Within r²SCAN, monoclinic Sc₆C₂AsS₃ (C2/m) is found to have a plasma frequency of 3.14 eV, a rms Fermi velocity of 5.81 ×10⁵ m/s, a resistivity times mean free path of 29.8 ×10⁻¹⁶ Ω m², a lowest plasma frequency of 2.68 eV, a highest plasma frequency of 3.54 eV and a resistivity times mean free path along best axis of 24.1 ×10⁻¹⁶ Ω m². Within r²SCAN, orthorhombic YNiCu₂ (Cmcm) is found to have a plasma frequency of 3.89 eV, a rms Fermi velocity of 4.46 ×10⁵ m/s, a resistivity times mean free path of 15.4 ×10⁻¹⁶ Ω m², a lowest plasma frequency of 2.34 eV, a highest plasma frequency of 4.49 eV and a resistivity times mean free path along best axis of 11.8 ×10⁻¹⁶ Ω m². Within r²SCAN, CaPtBi (P63mc) is found to have a plasma frequency of 4.02 eV, a rms Fermi velocity of 4.63 ×10⁵ m/s, a resistivity times mean free path of 15.6 ×10⁻¹⁶ Ω m², a lowest plasma frequency of 3.75 eV, a highest plasma frequency of 4.51 eV and a resistivity times mean free path along best axis of 12.9 ×10⁻¹⁶ Ω m². trigonal Ca₂Ag₄In₃ (P3̄m1) was studied in r²SCAN, where its plasma frequency equals 5.04 eV, its rms Fermi velocity equals 7.66 ×10⁵ m/s, its resistivity times mean free path equals 15.7 ×10⁻¹⁶ Ω m², its lowest plasma frequency equals 3.85 eV, its highest plasma frequency equals 5.53 eV and its resistivity times mean free path along best axis equals 13.2 ×10⁻¹⁶ Ω m². Within r²SCAN, TiTa3In2C2 (P3m1) is found to have a plasma frequency of 3.57 eV, a rms Fermi velocity of 4.45 ×10⁵ m/s, a resistivity times mean free path of 19.0 ×10⁻¹⁶ Ω m², a lowest plasma frequency of 2.25 eV, a highest plasma frequency of 4.07 eV and a resistivity times mean free path along best axis of 14.8 ×10⁻¹⁶ Ω m². Within r²SCAN, tetragonal ZrRhAu₂ (I4̄m2) is found to have a plasma frequency of 4.38 eV, a rms Fermi velocity of 6.19 ×10⁵ m/s, a resistivity times mean free path of 16.5 ×10⁻¹⁶ Ω m², a lowest plasma frequency of 4.10 eV, a highest plasma frequency of 4.88 eV and a resistivity times mean free path along best axis of 13.1 ×10⁻¹⁶ Ω m². Within r²SCAN, orthorhombic Co₆NiRh (Amm2) is found to have a plasma frequency of 6.16 eV, a rms Fermi velocity of 4.37 ×10⁵ m/s, a resistivity times mean free path of 7.73 ×10⁻¹⁶ Ω m², a lowest plasma frequency of 6.11 eV, a highest plasma frequency of 6.22 eV and a resistivity times mean free path along best axis of 6.93 ×10⁻¹⁶ Ω m². Within r²SCAN, Ni5AgGa4 (P4/mmm) is found to have a plasma frequency of 6.10 eV, a rms Fermi velocity of 6.41 ×10⁵ m/s, a resistivity times mean free path of 8.68 ×10⁻¹⁶ Ω m², a lowest plasma frequency of 5.85 eV, a highest plasma frequency of 6.22 eV and a resistivity times mean free path along best axis of 8.10 ×10⁻¹⁶ Ω m². ScMgNiCu (F-43m) was studied in r²SCAN, where its plasma frequency equals 6.11 eV, its rms Fermi velocity equals 5.97 ×10⁵ m/s and its resistivity times mean free path equals 8.11 ×10⁻¹⁶ Ω m². trigonal Li₂Mg₆Pd (P3̄m1) was studied in r²SCAN, where its plasma frequency equals 6.15 eV, its rms Fermi velocity equals 9.54 ×10⁵ m/s, its resistivity times mean free path equals 12.9 ×10⁻¹⁶ Ω m², its lowest plasma frequency equals 5.56 eV, its highest plasma frequency equals 6.42 eV and its resistivity times mean free path along best axis equals 11.9 ×10⁻¹⁶ Ω m². Within r2SCAN+rVV10, Y8PtSb3Te4 (R-3m) is found to have a plasma frequency of 2.29 eV, a rms Fermi velocity of 3.96 ×10⁵ m/s, a resistivity times mean free path of 41.4 ×10⁻¹⁶ Ω m², a lowest plasma frequency of 2.26 eV, a highest plasma frequency of 2.35 eV and a resistivity times mean free path along best axis of 38.8 ×10⁻¹⁶ Ω m². Within r2SCAN+U, rhombohedral CaCu₃MnRu₃O₁₂ (R3̄) is found to have a plasma frequency of 1.35 eV, a rms Fermi velocity of 1.47 ×10⁵ m/s, a resistivity times mean free path of 45.0 ×10⁻¹⁶ Ω m², a lowest plasma frequency of 1.32 eV, a highest plasma frequency of 1.41 eV and a resistivity times mean free path along best axis of 42.3 ×10⁻¹⁶ Ω m².